S-substitutional N in freestanding ML GaS by HSE06 (remark: such sites, shapes and spins missed their lab check) => total spin moment, charge state -1 0.0 μ_B, nearest-neighbour N–Ga distance in charge state -1 1.89 Å, Bader charge of N for the defect in charge state -1 -1.56 e
MoHOF<sub>3</sub>/Mo(110) adsorption system by optB88-vdW//rev-vdW-DF2 (remark: the same calculation in rev-vdW-DF2 missed its lab check; some starts fell apart, so it may be short-lived) => ΔE<sub>f</sub> [Mo(s), HF(g), H<sub>2</sub>O(g), H<sub>2</sub>(g) reference] -4.58 eV
HCO(ads) on the mixed Ni–Si termination of NiSi(010) (unit cell edges b < a < c) by rev-vdW-DF2 => shortest interfacial C–Si bond, adsorbate C to surface Si 1.86 Å, shortest interfacial C–Ni bond, adsorbate C to surface Ni 2.11 Å, shortest interfacial O–Si bond, adsorbate O to surface Si 1.69 Å, intramolecular C–H bond length of the adsorbed species 1.10 Å, intramolecular C–O bond length of the adsorbed species 1.38 Å
amorphous Ta2O5 with 4.7 OH per nm², reaction Ru(EtCp)(dmpd) → Ru(EtCp)* + dmpd* (Ru(EtCp)(dmpd) = (2,4-dimethylpentadienyl)(ethylcyclopentadienyl)ruthenium), 1.27 nm² cell, gas at 10 Pa by transition-state theory on ωB97M-V//r2SCAN+rVV10 (remark: r2SCAN+rVV10 missed its lab check on sticking probabilities; a lower path may exist; one patch of a glass that a learned potential made; the product can fall back, so it assumes a further step that takes 1 s; the slab has a lower form; with estimated vibrations) => lg(r<sub>net</sub> / s⁻¹) per site, competing pathways excluded, T = 150 °C -30.6, lg(r<sub>net</sub> / s⁻¹) per site, competing pathways excluded, T = 250 °C -25.3, lg(r<sub>net</sub> / s⁻¹) per site, competing pathways excluded, T = 350 °C -23.4, lg(r<sub>net</sub> / s⁻¹) per site, competing pathways excluded, T = 450 °C -22.1
gas-phase reaction CH3F → CHF + H2 by optB88-vdW//PBE0-D3(BJ) (remark: not checked against measurements) => Δ<sub>r</sub>H(298 K) 374.1 kJ/mol
amorphous 3:1:2 indium-gallium-zinc oxide, O atom (bonded to 2 In and 1 Zn at 1.94 to 2.14 Å), no defects, quench #5 by r²SCAN (remark: such values missed their lab check; a learned potential made the glass; the sign means little, as η is near 1) => ¹⁷O C_Q -5.74 MHz, asymmetry η<sub>Q</sub> of the quadrupole coupling tensor 0.91
AlMe3 adsorbed on bare Ag(111), adsorbed without dissociation, 0.87/nm² by r2SCAN+rVV10 => closest bonding distance of adsorbate Al to surface Ag 2.92 Å, largest change in d(Al–C) from the free to the adsorbed molecule 0.036 Å, largest change in d(C–H) from the free to the adsorbed molecule 0.011 Å
7-layer MoSe<sub>2</sub> slab with the stacking sequence AbA-BcB-CaC-AbA-BcB-CaC-AbA, stacking written from the bottom layer up, anion sites capitalized by optB86b-vdW (remark: not checked against measurements) => electrostatic potential offset of layer 2 relative to layer 1 (averaged over each layer's atoms, layers labelled from the bottom) -42.3 mV, electrostatic potential offset of layer 3 relative to layer 2 (averaged over each layer's atoms, layers labelled from the bottom) -52.7 mV, electrostatic potential offset of layer 4 relative to layer 3 (averaged over each layer's atoms, layers labelled from the bottom) -52.7 mV, electrostatic potential offset of layer 5 relative to layer 4 (averaged over each layer's atoms, layers labelled from the bottom) -52.7 mV, electrostatic potential offset of layer 6 relative to layer 5 (averaged over each layer's atoms, layers labelled from the bottom) -52.8 mV, electrostatic potential offset of layer 7 relative to layer 6 (averaged over each layer's atoms, layers labelled from the bottom) -60.6 mV
an isolated pair of neutral F and Sr atoms, lowest electronic state found, classical scattering by the repulsive part of the potential, by centre-of-mass energy by scalar-relativistic r2SCAN (remark: not checked against measurements) => cross section for momentum transfer at an energy of 100 eV 2.77 Å², cross section for momentum transfer at an energy of 300 eV 1.68 Å², cross section for momentum transfer at an energy of 1000 eV 0.826 Å², cross section for momentum transfer at an energy of 3000 eV 0.369 Å²
one Ni adatom on free-standing monolayer 1H-MoS<sub>2</sub> with one Mo replaced by Re by RPBE on r2SCAN+rVV10 geometries (remark: the same calculation in r2SCAN+rVV10 missed its lab check) => E<sub>sheet</sub> + E<sub>free</sub> atom − E<sub>sheet</sub>+atom at the most stable site 2.65 eV, E<sub>TS</sub> − E<sub>free</sub> atom for penetration through the sheet 0.59 eV, energy relative to an adatom on the pristine sheet at its deepest site 0.00 eV, transition-state energy of through-layer migration, adatom on the pristine layer as reference 3.24 eV
bare TiSi<sub>2</sub>(001) in the C54 phase, reaction MoO2Cl2 → MoOCl2* + O* at a full inhibitor layer of pyridine (bound by pyridine → C5H4N* + H*; 3.8 per nm²), lateral cell area 1.57 nm², under 10 Pa of gas by transition-state theory on r2SCAN+rVV10 (remark: not checked against measurements; a lower path may exist; from a constrained structure, not a true saddle; the adsorbed precursor is ionized, so this holds only at about one per cell; the rate leaves out the wait in a deeper state, so may be far too fast; the slab has a lower form; the top may be a constrained point on the way into the layer; with estimated vibrations) => E<sub>a</sub>(from adsorbed state, 400 °C) in the Arrhenius rate law 0.27 eV, log10 of the frequency factor for reaction of the adsorbed molecule in s⁻¹ at 400 °C 12.2, log10 of the forward rate constant from the adsorbed state (s⁻¹) at 400 °C 10.2, log10 of the site-normalized forward reaction rate in s⁻¹ at 400 °C, treating the reaction as irreversible 4.2
Si-Sn co-doped m-ZrO<sub>2</sub> (P21/c), 6.25 cat% Si and 6.25 cat% Sn, unstressed, disorder represented by a single Zr<sub>28</sub>Si<sub>2</sub>Sn<sub>2</sub>O<sub>64</sub> quasirandom cell by HSE06 (remark: not checked against measurements; a more distorted form of the stress-free monoclinic phase is lower) => one third of the trace of the optical dielectric tensor 4.41
single Sr atom on suspended graphene with a hexavacancy (one C6 ring missing) whose 6 rim atoms are each saturated with one H by RPBE on r2SCAN+rVV10 geometries (remark: not checked against measurements; assumes that the spin changes freely) => activation energy for penetration of the sheet from the site where it lands 1.62 eV
β-Ga<sub>2</sub>O<sub>3</sub>, substitutional sodium impurity at the gallium site, charge -1, spin 1/2, on the Ga site with 6 O at a mean 2.00 Å, about C1 symmetry, nucleus: O with 2 Ga at 1.77 to 1.78 Å and 1 Na at 2.11 Å, 3.18 Å from the atom with the most spin by HSE06 => oxygen-17 hyperfine interaction tensor eigenvalue closest to zero -0.32 MHz, intermediate-magnitude principal value of the ¹⁷O hyperfine tensor -0.40 MHz, oxygen-17 hyperfine interaction tensor eigenvalue farthest from zero -9.49 MHz, core contribution to the ¹⁷O Fermi contact term 2.33 MHz
gas-phase silyl group transfer between AlH(CH<sub>3</sub>)<sub>2</sub> and SiH<sub>2</sub>Cl<sub>2</sub> producing Al(SiHCl<sub>2</sub>)(CH<sub>3</sub>)<sub>2</sub> and H<sub>2</sub> by ωB97M-V//ωB97X-D3(BJ) => κ<sub>Eckart</sub> (highest TS, 100 °C) 2.8, κ<sub>Eckart</sub> (highest TS, 200 °C) 1.8, κ<sub>Eckart</sub> (highest TS, 300 °C) 1.5, κ<sub>Eckart</sub> (highest TS, 400 °C) 1.3
surface-fluorinated monoclinic HfO<sub>2</sub>(-111) (F coverage: 18.3 atoms/nm²), reaction Hf* + 4 F* + 3 NH3(g) → Hf vacancy + HfF(NH2)3(g) + 3 HF(g) at a top Hf atom (originally bonded to already come out onto the surface, 6.3 Å from its site, and has 6 F), reconstructed surface, 1.31 nm² cell by ωB97M-V//r2SCAN+rVV10 (remark: r2SCAN+rVV10 missed its lab check on which materials etch; the surface has many rebuilt forms, and lower ones may exist; the surface is metastable, as it has a lower form) => net reaction energy per atom removed 6.47 eV
fifth transition state in the aqueous cleavage of the Si-N bond of Si(OSiH3)(NH2)2-NHSiH3 (a cluster model of silicon oxynitride) by water (helped by H3PO4), 3 further explicit waters, etchant at 1 mol/L, associative path; at this point: Si-O breaks by ωB97M-V/SMD//B3LYP-D4 => Wiberg bond index of the Si–N bond to the leaving group 0.74, IAO partial charge of the central Si 1.79 e, IAO partial charge of the leaving nitrogen atom -1.20 e
bond scission of adsorbed SiH<sub>2</sub>CH<sub>3</sub> that gives SiHCH<sub>3</sub>* and H* on ruthenium (0001) by harmonic transition-state theory on r2SCAN+rVV10//rev-vdW-DF2 (remark: the same calculation in rev-vdW-DF2 missed its lab check on barriers; a bond is so stretched that an adsorbate may be little more than its pieces) => decadic logarithm of the forward rate coefficient in s⁻¹ at 200 °C 11.2, decadic logarithm of the forward rate coefficient in s⁻¹ at 300 °C 11.5, decadic logarithm of the forward rate coefficient in s⁻¹ at 400 °C 11.7, 300 °C reverse rate constant per site at unit coverages, log10(k/s⁻¹) 10.6
amorphous Ga-Zn-O with Ga:Zn = 1:5, Zn atom (neighbours O at 1.92, 1.97, 2.01 and 2.06 Å; nearest metal Zn at 2.76 Å; 4.6 Å from the defect) at an O vacancy (charge +1; the missing O was bonded to 1 Ga and 2 Zn; nearest metals Ga at 1.7 Å, Zn at 1.9 Å, Zn at 2.0 Å, Ga at 3.1 Å and Zn at 3.2 Å) by LAK on r2SCAN geometries (remark: not checked against measurements; a learned potential made the glass; the isotropic part lacks core polarization; this form is never the stable one in HSE06) => ⁶⁷Zn isotropic hyperfine parameter A<sub>iso</sub> 7.4 MHz, principal ⁶⁷Zn hyperfine coupling constant of smallest magnitude 6.3 MHz, ⁶⁷Zn hyperfine coupling A<sub>yy</sub> (intermediate-magnitude principal value) 6.7 MHz, ⁶⁷Zn hyperfine principal value (largest in magnitude) 9.1 MHz
TaCl<sub>5</sub> on an a-InGaZnO<sub>4</sub> surface with an OH density of 6.9 nm⁻², adsorbed without dissociation, 0.86/nm² by RPBE-D3//r2SCAN+rVV10 (remark: not checked against measurements; one small patch, and a learned potential made the glass; the surface is metastable, as it has a lower form; at best metastable, as a reacted form is lower in r2SCAN+rVV10; a bond of the surface opens) => adsorption energy, negative when adsorption is favourable -2.26 eV
the reaction HCO* → CH* + O* on Rh(111) precovered with 4.0 CHC per nm², 1.01 nm² cell by r2SCAN+rVV10//rev-vdW-DF2 (remark: not checked against measurements; the surface itself rearranges; the layer rearranges into a lower form than its reference; the slab's lower magnetic state isn't used) => ΔE of reaction with adsorbates at infinite separation -0.25 eV
gas-phase electron-impact dissociative ionization ScOCl + e⁻ → O⁺ + ScCl + 2e⁻ by PBE0-D3(BJ)//ωB97X-D3(BJ) (remark: not checked against measurements; a ground state's spin is unsure) => thermochemical reaction threshold ΔE(0 K) 20.78 eV
Ru<sub>2</sub>Al<sub>3</sub> (space group I4/mmm), substitutional cobalt impurity at the aluminum site, aluminum site at Wyckoff position 4e by r2SCAN + defect scattering theory (remark: not checked against measurements; the functionals differ widely) => average residual resistivity per at.% over crystal directions, dilute limit 25.8 μΩ cm per at.%, a-axis residual resistivity per atomic percent in the dilute limit 9.69 μΩ cm per at.%, residual resistivity increase per at.% of defects along [001], dilute limit 58.1 μΩ cm per at.%
HfO2/SiO2 on Si(001) (model 2), O atom (bonded to 3 Hf at 2.00 to 2.13 Å; 4.0 Å into the amorphous HfO2 from the SiO2/HfO2 interface nearest the channel's upper face) in a stack by HSE06 ΔSCF (remark: atoms' shifts narrowly missed their lab check; one small model of the interface; includes this model's interface dipole) => ΔE<sub>B</sub>(O 1s) relative to the average inside the amorphous SiO<sub>2</sub> on the upper channel face -1.42 eV